First-principles data

formula	case	functional	remark	stable charge state q for any E$_{F}$ in the a-Si$_{3}$N$_{4}$ gap [e]
substitutional O_N near the interface of SiO$_{2}$ on a Si$_{3}$N$_{4}$ substrate	d = 0.4 Å from interface 2 into a-Si$_{3}$N$_{4}$, local coordination 3 × Si	HSE06	one site in one model; shallow levels aren't counted	1